Relaxed structures from a DFT study of the reaction O-InMe(dmp)* + H2O → O-In(OH)(dmp)* + CH4 (co-reactant's ligand exchange; following O-H* + InMe2(dmp) → O-InMe(dmp)* + CH4; the grafted In is bonded to two OH of the surface; dmp = 3-dimethylaminopropyl) on hydroxylated rutile SnO2(110), with 4.7 terminal OH and 4.7 bridging OH per nm²

They can include metastable forms and reference structures, such as a clean host or a free molecule. Learned potentials proposed many of the starting structures, and made any amorphous part.

A slab (C6H40InNO109Sn48), relaxed in r2SCAN+rVV10 with the first 90 atoms held:
205
Lattice="11.7086 0 0 4.0184 10.9974 0 0 0 32.5" pbc="T T F"
H 0.828 0.143 6.003
H 3.453 1.976 6.006
H 6.062 3.806 6
H 8.692 5.643 6.003
H 11.317 7.475 6.007
H 13.927 9.304 6.001
O 2.922 1.295 6.444
O 5.537 3.125 6.444
O 8.164 4.962 6.444
O 10.786 6.794 6.445
O 13.402 8.622 6.445
O 4.319 10.459 6.444
H 6.565 1.755 6.693
H 9.187 3.588 6.692
H 11.807 5.422 6.694
H 2.718 7.256 6.695
H 5.341 9.089 6.694
H 7.963 10.921 6.693
O 7.095 1.01 7.107
O 9.716 2.843 7.107
O 12.337 4.676 7.109
O 3.249 6.51 7.108
O 5.871 8.343 7.108
O 8.492 10.176 7.108
O 9.669 0.12 8.24
O 12.29 1.953 8.241
O 3.202 3.786 8.242
O 5.824 5.618 8.24
O 8.445 7.452 8.241
O 11.066 9.284 8.242
Sn 2.659 1.777 8.392
Sn 5.279 3.61 8.392
Sn 7.901 5.443 8.391
Sn 10.522 7.275 8.392
Sn 13.143 9.109 8.392
Sn 4.056 10.942 8.392
Sn 8.5 1.793 8.464
Sn 11.122 3.626 8.466
Sn 2.034 5.459 8.466
Sn 4.655 7.292 8.465
Sn 7.277 9.125 8.466
Sn 9.898 10.958 8.466
O 4.719 1.633 8.638
O 7.339 3.466 8.635
O 9.961 5.299 8.638
O 12.582 7.132 8.638
O 3.494 8.965 8.635
O 6.116 10.798 8.637
O 7.262 0.776 9.745
O 9.883 2.609 9.745
O 12.504 4.442 9.746
O 3.417 6.274 9.746
O 6.038 8.107 9.745
O 8.659 9.94 9.746
O 11.658 0.071 10.449
O 5.192 3.738 10.449
O 7.813 5.57 10.449
O 2.571 1.904 10.45
O 10.434 7.403 10.45
O 13.056 9.236 10.45
Sn 1.314 0.911 11.747
O 5.114 1.058 11.712
Sn 3.936 2.744 11.747
O 7.735 2.891 11.712
Sn 6.556 4.577 11.747
O 10.356 4.724 11.713
Sn 9.178 6.41 11.747
O 12.977 6.557 11.713
Sn 11.799 8.243 11.747
O 3.89 8.39 11.713
Sn 14.42 10.076 11.748
O 6.511 10.223 11.714
Sn 7.173 0.904 11.802
Sn 9.794 2.737 11.802
Sn 12.415 4.57 11.802
Sn 3.328 6.403 11.802
Sn 5.949 8.236 11.802
Sn 8.57 10.069 11.802
O 9.226 0.759 11.857
O 11.847 2.592 11.857
O 2.76 4.425 11.858
O 5.381 6.258 11.858
O 8.002 8.091 11.858
O 10.623 9.924 11.857
O 2.657 1.782 13.054
O 5.278 3.615 13.054
O 7.899 5.448 13.054
O 10.52 7.28 13.054
O 13.141 9.114 13.054
O 4.054 10.947 13.054
O 7.118 0.979 13.845
O 9.741 2.814 13.847
O 12.363 4.647 13.847
O 3.281 6.467 13.844
O 5.908 8.302 13.848
O 8.524 10.132 13.849
O 9.638 0.168 15.029
O 12.263 2.003 15.031
O 5.799 5.661 15.048
Sn 5.842 0.011 15.148
Sn 11.695 0.019 15.097
Sn 2.601 1.846 15.11
Sn 5.225 3.682 15.096
O 3.169 3.825 15.056
Sn 7.852 5.518 15.098
Sn 13.707 5.511 15.148
Sn 4.626 7.346 15.143
Sn 10.474 7.352 15.099
O 8.42 7.496 15.05
Sn 13.1 9.189 15.112
O 11.045 9.329 15.059
O 4.661 1.696 15.197
Sn 8.466 1.846 15.151
O 7.286 3.532 15.191
Sn 11.089 3.679 15.151
O 9.91 5.366 15.194
O 12.534 7.201 15.197
O 3.445 9.024 15.174
Sn 7.242 9.176 15.162
O 6.068 10.858 15.173
O 7.2 0.856 16.441
O 3.377 6.342 16.436
O 9.828 2.698 16.451
O 12.44 4.536 16.455
O 5.981 8.179 16.461
O 8.612 10.009 16.456
O 11.614 0.137 17.122
O 2.495 1.946 17.176
O 5.134 3.804 17.153
O 7.77 5.648 17.157
O 10.393 7.469 17.16
O 13.044 9.325 17.178
O 5.06 1.116 18.277
O 7.679 2.957 18.253
O 10.304 4.786 18.335
O 12.956 6.64 18.268
O 3.832 8.422 18.31
O 6.475 10.271 18.276
Sn 3.887 2.776 18.423
Sn 6.523 4.619 18.416
Sn 9.15 6.463 18.442
Sn 11.783 8.306 18.418
Sn 1.242 0.93 18.484
Sn 7.12 0.975 18.49
Sn 9.747 2.797 18.506
Sn 12.37 4.656 18.511
Sn 3.296 6.455 18.476
Sn 5.892 8.311 18.523
Sn 8.521 10.133 18.513
Sn 14.433 10.159 18.492
O 9.174 0.807 18.625
O 2.742 4.459 18.625
O 11.817 2.666 18.676
O 5.365 6.292 18.682
O 7.972 8.12 18.695
O 10.597 9.966 18.654
O 2.684 1.756 19.823
O 5.298 3.575 19.792
O 7.934 5.391 19.784
O 10.569 7.254 19.792
O 13.137 9.11 19.819
O 4.077 10.931 19.767
H 3.217 1.01 20.224
H 5.831 2.825 20.191
H 8.446 4.646 20.207
H 11.1 6.522 20.217
H 13.632 8.41 20.291
O 12.26 5.22 20.449
O 6.88 1.471 20.451
O 9.363 3.146 20.484
O 3.032 6.724 20.505
O 5.59 8.662 20.517
H 5.079 9.504 20.475
O 8.283 10.613 20.47
H 8.682 2.508 20.76
H 2.284 6.143 20.761
H 6.379 0.779 20.905
H 7.771 9.92 20.909
H 12.064 4.449 21.034
H 12.146 2.231 21.516
H 10.784 2.934 21.487
H 6.497 5.744 21.535
O 11.674 2.978 21.903
H 2.517 4.28 22.029
In 4.473 7.382 22.131
H 14.922 9.802 22.176
H 4.69 3.972 22.454
C 6.255 6.224 22.483
H 7.078 6.905 22.706
H 13.858 8.582 22.898
C 14.886 8.946 22.852
C 2.361 4.695 23.025
H 13.228 5.388 22.989
C 4.716 4.468 23.429
H 6.836 4.418 23.548
N 3.568 5.391 23.465
C 6.052 5.184 23.577
H 2.096 3.871 23.702
H 3.468 9.282 23.848
H 4.591 3.695 24.204
H 6.123 5.642 24.569
C 3.362 5.936 24.806
H 2.495 6.596 24.797
H 4.229 6.517 25.121
H 3.192 5.136 25.54

A slab (C6H40InNO109Sn48), relaxed in r2SCAN+rVV10 with the first 90 atoms held:
205
Lattice="11.7086 0 0 4.0184 10.9974 0 0 0 32.5" pbc="T T F"
H 0.828 0.143 6.003
H 3.453 1.976 6.006
H 6.062 3.806 6
H 8.692 5.643 6.003
H 11.317 7.475 6.007
H 13.927 9.304 6.001
O 2.922 1.295 6.444
O 5.537 3.125 6.444
O 8.164 4.962 6.444
O 10.786 6.794 6.445
O 13.402 8.622 6.445
O 4.319 10.459 6.444
H 6.565 1.755 6.693
H 9.187 3.588 6.692
H 11.807 5.422 6.694
H 2.718 7.256 6.695
H 5.341 9.089 6.694
H 7.963 10.921 6.693
O 7.095 1.01 7.107
O 9.716 2.843 7.107
O 12.337 4.676 7.109
O 3.249 6.51 7.108
O 5.871 8.343 7.108
O 8.492 10.176 7.108
O 9.669 0.12 8.24
O 12.29 1.953 8.241
O 3.202 3.786 8.242
O 5.824 5.618 8.24
O 8.445 7.452 8.241
O 11.066 9.284 8.242
Sn 2.659 1.777 8.392
Sn 5.279 3.61 8.392
Sn 7.901 5.443 8.391
Sn 10.522 7.275 8.392
Sn 13.143 9.109 8.392
Sn 4.056 10.942 8.392
Sn 8.5 1.793 8.464
Sn 11.122 3.626 8.466
Sn 2.034 5.459 8.466
Sn 4.655 7.292 8.465
Sn 7.277 9.125 8.466
Sn 9.898 10.958 8.466
O 4.719 1.633 8.638
O 7.339 3.466 8.635
O 9.961 5.299 8.638
O 12.582 7.132 8.638
O 3.494 8.965 8.635
O 6.116 10.798 8.637
O 7.262 0.776 9.745
O 9.883 2.609 9.745
O 12.504 4.442 9.746
O 3.417 6.274 9.746
O 6.038 8.107 9.745
O 8.659 9.94 9.746
O 11.658 0.071 10.449
O 5.192 3.738 10.449
O 7.813 5.57 10.449
O 2.571 1.904 10.45
O 10.434 7.403 10.45
O 13.056 9.236 10.45
Sn 1.314 0.911 11.747
O 5.114 1.058 11.712
Sn 3.936 2.744 11.747
O 7.735 2.891 11.712
Sn 6.556 4.577 11.747
O 10.356 4.724 11.713
Sn 9.178 6.41 11.747
O 12.977 6.557 11.713
Sn 11.799 8.243 11.747
O 3.89 8.39 11.713
Sn 14.42 10.076 11.748
O 6.511 10.223 11.714
Sn 7.173 0.904 11.802
Sn 9.794 2.737 11.802
Sn 12.415 4.57 11.802
Sn 3.328 6.403 11.802
Sn 5.949 8.236 11.802
Sn 8.57 10.069 11.802
O 9.226 0.759 11.857
O 11.847 2.592 11.857
O 2.76 4.425 11.858
O 5.381 6.258 11.858
O 8.002 8.091 11.858
O 10.623 9.924 11.857
O 2.657 1.782 13.054
O 5.278 3.615 13.054
O 7.899 5.448 13.054
O 10.52 7.28 13.054
O 13.141 9.114 13.054
O 4.054 10.947 13.054
O 7.12 0.976 13.846
O 9.743 2.81 13.846
O 12.366 4.643 13.846
O 3.284 6.468 13.847
O 5.905 8.297 13.848
O 8.527 10.131 13.847
O 9.639 0.162 15.044
O 12.263 2.004 15.036
O 5.797 5.661 15.049
Sn 11.698 0.019 15.096
Sn 2.602 1.844 15.11
Sn 5.228 3.681 15.096
O 3.172 3.824 15.059
Sn 7.851 5.516 15.098
Sn 13.712 5.51 15.145
Sn 10.476 7.351 15.1
O 8.421 7.495 15.055
Sn 13.101 9.182 15.109
O 11.046 9.33 15.062
Sn 5.843 0.011 15.152
O 4.662 1.695 15.19
Sn 8.468 1.844 15.151
O 7.287 3.53 15.19
Sn 11.088 3.682 15.154
O 9.91 5.367 15.186
O 12.535 7.197 15.192
Sn 4.624 7.343 15.154
O 3.447 9.024 15.176
Sn 7.241 9.174 15.153
O 6.068 10.857 15.165
O 7.202 0.857 16.445
O 9.828 2.694 16.446
O 12.441 4.556 16.451
O 3.362 6.353 16.453
O 5.978 8.189 16.462
O 8.604 10.006 16.45
O 11.633 0.121 17.126
O 5.139 3.806 17.15
O 2.498 1.932 17.172
O 7.765 5.646 17.154
O 10.411 7.47 17.163
O 13.054 9.278 17.178
O 5.05 1.113 18.241
O 7.689 2.958 18.276
O 10.305 4.794 18.264
O 3.836 8.415 18.337
O 6.463 10.268 18.311
Sn 3.886 2.777 18.411
Sn 6.528 4.613 18.424
Sn 9.152 6.46 18.428
O 12.966 6.65 18.391
Sn 11.775 8.315 18.446
Sn 1.242 0.937 18.5
Sn 7.116 0.985 18.498
Sn 9.755 2.803 18.503
Sn 12.362 4.653 18.504
Sn 3.306 6.447 18.505
Sn 5.899 8.301 18.524
Sn 8.515 10.139 18.503
Sn 14.433 10.144 18.456
O 9.178 0.814 18.61
O 11.828 2.66 18.63
O 2.721 4.45 18.614
O 10.586 9.97 18.649
O 5.382 6.29 18.662
O 7.977 8.122 18.686
O 2.691 1.757 19.818
O 5.296 3.564 19.782
O 7.954 5.379 19.78
O 10.553 7.257 19.801
O 13.133 9.169 19.812
O 4.044 10.936 19.774
H 3.221 1.017 20.226
H 5.827 2.794 20.169
H 8.475 4.633 20.2
H 11.084 6.509 20.204
O 6.759 1.432 20.442
O 9.556 3.281 20.461
O 12.079 5.095 20.467
O 3.26 6.512 20.547
O 5.622 8.605 20.538
H 5.086 9.426 20.527
H 12.888 9.821 20.499
O 8.309 10.618 20.469
H 6.149 0.767 20.8
H 11.475 4.429 20.833
H 2.418 6.149 20.858
H 7.82 9.918 20.921
H 10.517 0.355 21.026
H 9.257 2.509 20.968
O 9.662 0.389 21.514
H 2.884 4.065 21.741
H 6.808 5.715 21.667
In 4.627 7.225 22.132
H 9.874 0.052 22.39
H 5.027 3.835 22.38
H 14.135 8.772 22.505
C 6.447 6.16 22.593
H 13.438 5.007 22.697
C 2.621 4.381 22.751
H 7.199 6.886 22.909
H 3.884 9.727 22.874
C 3.389 8.764 23.018
H 2.38 3.486 23.346
N 3.728 5.13 23.344
C 4.939 4.291 23.37
H 7.036 4.378 23.694
C 6.204 5.091 23.653
H 4.81 3.479 24.103
H 3.231 8.611 24.085
H 2.446 6.166 24.634
H 6.147 5.538 24.651
C 3.358 5.571 24.687
H 4.145 6.191 25.117
H 3.184 4.715 25.356

A slab (C6H40InNO109Sn48), relaxed in r2SCAN+rVV10 with the first 90 atoms held:
205
Lattice="11.7086 0 0 4.0184 10.9974 0 0 0 32.5" pbc="T T F"
H 0.828 0.143 6.003
H 3.453 1.976 6.006
H 6.062 3.806 6
H 8.692 5.643 6.003
H 11.317 7.475 6.007
H 13.927 9.304 6.001
O 2.922 1.295 6.444
O 5.537 3.125 6.444
O 8.164 4.962 6.444
O 10.786 6.794 6.445
O 13.402 8.622 6.445
O 4.319 10.459 6.444
H 6.565 1.755 6.693
H 9.187 3.588 6.692
H 11.807 5.422 6.694
H 2.718 7.256 6.695
H 5.341 9.089 6.694
H 7.963 10.921 6.693
O 7.095 1.01 7.107
O 9.716 2.843 7.107
O 12.337 4.676 7.109
O 3.249 6.51 7.108
O 5.871 8.343 7.108
O 8.492 10.176 7.108
O 9.669 0.12 8.24
O 12.29 1.953 8.241
O 3.202 3.786 8.242
O 5.824 5.618 8.24
O 8.445 7.452 8.241
O 11.066 9.284 8.242
Sn 2.659 1.777 8.392
Sn 5.279 3.61 8.392
Sn 7.901 5.443 8.391
Sn 10.522 7.275 8.392
Sn 13.143 9.109 8.392
Sn 4.056 10.942 8.392
Sn 8.5 1.793 8.464
Sn 11.122 3.626 8.466
Sn 2.034 5.459 8.466
Sn 4.655 7.292 8.465
Sn 7.277 9.125 8.466
Sn 9.898 10.958 8.466
O 4.719 1.633 8.638
O 7.339 3.466 8.635
O 9.961 5.299 8.638
O 12.582 7.132 8.638
O 3.494 8.965 8.635
O 6.116 10.798 8.637
O 7.262 0.776 9.745
O 9.883 2.609 9.745
O 12.504 4.442 9.746
O 3.417 6.274 9.746
O 6.038 8.107 9.745
O 8.659 9.94 9.746
O 11.658 0.071 10.449
O 5.192 3.738 10.449
O 7.813 5.57 10.449
O 2.571 1.904 10.45
O 10.434 7.403 10.45
O 13.056 9.236 10.45
Sn 1.314 0.911 11.747
O 5.114 1.058 11.712
Sn 3.936 2.744 11.747
O 7.735 2.891 11.712
Sn 6.556 4.577 11.747
O 10.356 4.724 11.713
Sn 9.178 6.41 11.747
O 12.977 6.557 11.713
Sn 11.799 8.243 11.747
O 3.89 8.39 11.713
Sn 14.42 10.076 11.748
O 6.511 10.223 11.714
Sn 7.173 0.904 11.802
Sn 9.794 2.737 11.802
Sn 12.415 4.57 11.802
Sn 3.328 6.403 11.802
Sn 5.949 8.236 11.802
Sn 8.57 10.069 11.802
O 9.226 0.759 11.857
O 11.847 2.592 11.857
O 2.76 4.425 11.858
O 5.381 6.258 11.858
O 8.002 8.091 11.858
O 10.623 9.924 11.857
O 2.657 1.782 13.054
O 5.278 3.615 13.054
O 7.899 5.448 13.054
O 10.52 7.28 13.054
O 13.141 9.114 13.054
O 4.054 10.947 13.054
O 7.117 0.98 13.845
O 9.741 2.815 13.846
O 12.363 4.648 13.846
O 3.281 6.467 13.844
O 5.908 8.302 13.848
O 8.523 10.133 13.849
O 9.637 0.169 15.029
O 12.263 2.004 15.031
O 5.798 5.661 15.048
Sn 5.842 0.011 15.148
Sn 11.695 0.019 15.097
Sn 2.601 1.846 15.11
Sn 5.225 3.683 15.096
O 3.169 3.825 15.056
Sn 7.852 5.518 15.099
Sn 13.707 5.511 15.148
Sn 4.625 7.346 15.144
Sn 10.474 7.352 15.099
O 8.42 7.497 15.05
Sn 13.099 9.19 15.112
O 11.045 9.329 15.059
O 4.661 1.696 15.197
Sn 8.466 1.846 15.151
O 7.286 3.532 15.191
Sn 11.089 3.679 15.151
O 9.91 5.366 15.194
O 12.534 7.202 15.197
O 3.445 9.024 15.173
Sn 7.242 9.176 15.162
O 6.068 10.858 15.173
O 7.2 0.856 16.441
O 3.377 6.342 16.436
O 9.828 2.698 16.45
O 12.44 4.536 16.454
O 5.981 8.179 16.461
O 8.612 10.01 16.456
O 11.614 0.138 17.122
O 2.495 1.946 17.176
O 5.134 3.804 17.152
O 7.769 5.648 17.157
O 10.393 7.47 17.16
O 13.043 9.326 17.178
O 5.061 1.116 18.279
O 7.679 2.956 18.251
O 10.304 4.786 18.333
O 12.956 6.64 18.267
O 3.831 8.423 18.309
O 6.475 10.272 18.276
Sn 3.887 2.777 18.423
Sn 6.523 4.619 18.416
Sn 9.15 6.463 18.443
Sn 11.783 8.307 18.418
Sn 1.242 0.93 18.485
Sn 7.12 0.976 18.49
Sn 9.746 2.797 18.505
Sn 12.369 4.656 18.511
Sn 3.296 6.456 18.476
Sn 5.891 8.312 18.524
Sn 8.52 10.133 18.514
Sn 14.432 10.159 18.492
O 9.174 0.808 18.625
O 2.742 4.459 18.626
O 11.816 2.666 18.676
O 5.365 6.293 18.682
O 7.971 8.12 18.695
O 10.597 9.967 18.654
O 2.684 1.758 19.825
O 5.299 3.576 19.791
O 7.935 5.389 19.784
O 10.568 7.254 19.791
O 13.137 9.111 19.818
O 4.076 10.932 19.767
H 3.216 1.013 20.226
H 5.832 2.827 20.19
H 8.447 4.642 20.205
H 11.1 6.522 20.217
H 13.631 8.411 20.293
O 12.258 5.22 20.449
O 6.884 1.475 20.451
O 9.358 3.15 20.482
O 3.033 6.723 20.505
O 5.588 8.662 20.517
H 5.077 9.504 20.476
O 8.281 10.613 20.471
H 8.676 2.512 20.758
H 2.285 6.141 20.76
H 6.387 0.783 20.91
H 7.768 9.92 20.909
H 12.061 4.449 21.034
H 12.137 2.233 21.518
H 10.775 2.938 21.485
H 6.526 5.784 21.531
O 11.666 2.982 21.901
H 2.548 4.256 21.998
In 4.473 7.378 22.135
H 14.902 9.785 22.162
H 4.728 3.972 22.417
C 6.269 6.243 22.485
H 7.079 6.934 22.726
C 14.873 8.935 22.846
H 13.847 8.562 22.893
C 2.388 4.661 22.997
H 13.248 5.345 22.968
C 4.746 4.455 23.398
N 3.588 5.367 23.442
H 6.866 4.426 23.521
C 6.074 5.183 23.561
H 2.133 3.828 23.668
H 3.45 9.283 23.839
H 4.627 3.671 24.162
H 6.139 5.625 24.56
C 3.378 5.899 24.787
H 2.5 6.545 24.786
H 4.236 6.492 25.104
H 3.223 5.091 25.517

A slab (C6H40InNO109Sn48), relaxed in r2SCAN+rVV10 with the first 90 atoms held:
205
Lattice="11.7086 0 0 4.0184 10.9974 0 0 0 32.5" pbc="T T F"
H 0.828 0.143 6.003
H 3.453 1.976 6.006
H 6.062 3.806 6
H 8.692 5.643 6.003
H 11.317 7.475 6.007
H 13.927 9.304 6.001
O 2.922 1.295 6.444
O 5.537 3.125 6.444
O 8.164 4.962 6.444
O 10.786 6.794 6.445
O 13.402 8.622 6.445
O 4.319 10.459 6.444
H 6.565 1.755 6.693
H 9.187 3.588 6.692
H 11.807 5.422 6.694
H 2.718 7.256 6.695
H 5.341 9.089 6.694
H 7.963 10.921 6.693
O 7.095 1.01 7.107
O 9.716 2.843 7.107
O 12.337 4.676 7.109
O 3.249 6.51 7.108
O 5.871 8.343 7.108
O 8.492 10.176 7.108
O 9.669 0.12 8.24
O 12.29 1.953 8.241
O 3.202 3.786 8.242
O 5.824 5.618 8.24
O 8.445 7.452 8.241
O 11.066 9.284 8.242
Sn 2.659 1.777 8.392
Sn 5.279 3.61 8.392
Sn 7.901 5.443 8.391
Sn 10.522 7.275 8.392
Sn 13.143 9.109 8.392
Sn 4.056 10.942 8.392
Sn 8.5 1.793 8.464
Sn 11.122 3.626 8.466
Sn 2.034 5.459 8.466
Sn 4.655 7.292 8.465
Sn 7.277 9.125 8.466
Sn 9.898 10.958 8.466
O 4.719 1.633 8.638
O 7.339 3.466 8.635
O 9.961 5.299 8.638
O 12.582 7.132 8.638
O 3.494 8.965 8.635
O 6.116 10.798 8.637
O 7.262 0.776 9.745
O 9.883 2.609 9.745
O 12.504 4.442 9.746
O 3.417 6.274 9.746
O 6.038 8.107 9.745
O 8.659 9.94 9.746
O 11.658 0.071 10.449
O 5.192 3.738 10.449
O 7.813 5.57 10.449
O 2.571 1.904 10.45
O 10.434 7.403 10.45
O 13.056 9.236 10.45
Sn 1.314 0.911 11.747
O 5.114 1.058 11.712
Sn 3.936 2.744 11.747
O 7.735 2.891 11.712
Sn 6.556 4.577 11.747
O 10.356 4.724 11.713
Sn 9.178 6.41 11.747
O 12.977 6.557 11.713
Sn 11.799 8.243 11.747
O 3.89 8.39 11.713
Sn 14.42 10.076 11.748
O 6.511 10.223 11.714
Sn 7.173 0.904 11.802
Sn 9.794 2.737 11.802
Sn 12.415 4.57 11.802
Sn 3.328 6.403 11.802
Sn 5.949 8.236 11.802
Sn 8.57 10.069 11.802
O 9.226 0.759 11.857
O 11.847 2.592 11.857
O 2.76 4.425 11.858
O 5.381 6.258 11.858
O 8.002 8.091 11.858
O 10.623 9.924 11.857
O 2.657 1.782 13.054
O 5.278 3.615 13.054
O 7.899 5.448 13.054
O 10.52 7.28 13.054
O 13.141 9.114 13.054
O 4.054 10.947 13.054
O 7.118 0.98 13.845
O 9.741 2.814 13.847
O 12.362 4.647 13.847
O 3.28 6.467 13.844
O 5.908 8.302 13.848
O 8.524 10.132 13.849
O 9.638 0.168 15.03
O 12.263 2.003 15.032
O 5.798 5.661 15.049
Sn 5.842 0.011 15.148
Sn 11.695 0.019 15.097
Sn 2.601 1.846 15.11
Sn 5.226 3.682 15.096
O 3.169 3.825 15.058
Sn 7.852 5.517 15.099
Sn 13.707 5.511 15.148
Sn 4.625 7.345 15.142
Sn 10.474 7.352 15.098
O 8.42 7.496 15.052
Sn 13.1 9.189 15.112
O 11.045 9.329 15.061
O 4.661 1.696 15.197
Sn 8.466 1.846 15.151
O 7.286 3.532 15.191
Sn 11.088 3.679 15.151
O 9.91 5.366 15.195
O 12.534 7.201 15.198
O 3.445 9.024 15.174
Sn 7.242 9.176 15.161
O 6.068 10.858 15.174
O 7.2 0.856 16.441
O 3.376 6.344 16.436
O 9.828 2.698 16.452
O 12.439 4.536 16.454
O 5.98 8.179 16.46
O 8.612 10.01 16.455
O 11.614 0.135 17.123
O 2.495 1.946 17.176
O 5.135 3.804 17.152
O 7.769 5.647 17.157
O 10.394 7.468 17.16
O 13.046 9.324 17.179
O 5.06 1.116 18.276
O 7.679 2.957 18.255
O 10.304 4.786 18.338
O 12.955 6.639 18.267
O 3.833 8.422 18.318
O 6.476 10.271 18.278
Sn 3.887 2.776 18.422
Sn 6.522 4.619 18.417
Sn 9.15 6.462 18.442
Sn 11.783 8.307 18.417
Sn 1.242 0.929 18.484
Sn 7.12 0.976 18.49
Sn 9.746 2.797 18.508
Sn 12.37 4.654 18.511
Sn 3.294 6.455 18.476
Sn 5.894 8.31 18.521
Sn 8.521 10.133 18.512
Sn 14.433 10.159 18.494
O 9.173 0.807 18.627
O 2.742 4.459 18.623
O 11.816 2.665 18.676
O 5.362 6.291 18.682
O 7.974 8.121 18.69
O 10.597 9.966 18.652
O 2.685 1.756 19.823
O 5.297 3.574 19.79
O 7.93 5.4 19.786
O 10.568 7.255 19.792
O 13.136 9.109 19.82
O 4.078 10.931 19.768
H 3.218 1.011 20.224
H 5.83 2.825 20.191
H 8.439 4.657 20.214
H 11.1 6.523 20.217
H 13.63 8.405 20.288
O 6.876 1.47 20.451
O 9.361 3.147 20.485
O 12.263 5.216 20.45
O 3.016 6.723 20.507
O 5.607 8.651 20.518
H 5.096 9.493 20.486
O 8.289 10.612 20.47
H 8.679 2.51 20.762
H 2.268 6.137 20.756
H 6.368 0.781 20.902
H 7.781 9.916 20.909
H 12.062 4.446 21.035
H 12.134 2.23 21.531
H 10.774 2.939 21.489
H 6.249 5.478 21.516
O 11.663 2.982 21.909
In 4.469 7.371 22.118
H 15.011 9.837 22.123
H 2.324 4.389 22.215
C 6.153 6.064 22.43
H 7.065 6.656 22.524
H 4.452 3.942 22.645
C 14.962 9.003 22.825
H 13.922 8.679 22.906
H 13.124 5.63 23.096
C 2.202 4.878 23.181
H 6.658 4.327 23.638
C 4.543 4.509 23.577
C 5.927 5.144 23.622
N 3.46 5.508 23.574
H 3.58 9.356 23.803
H 1.878 4.12 23.907
H 4.398 3.805 24.412
H 6.064 5.683 24.565
H 14.208 6.861 24.85
C 3.311 6.135 24.886
H 4.224 6.661 25.166
H 3.085 5.388 25.662
